First-principles data

AuTlBr4 [C2/m] by r²SCAN+rVV10 (remark: doubtful) => mh* (harmonic average over directions) 1.206 m0